HfTiIrAl8 (space group I4/mmm, No. 139); HSE06; calculated bandgap energy: 0.0 eV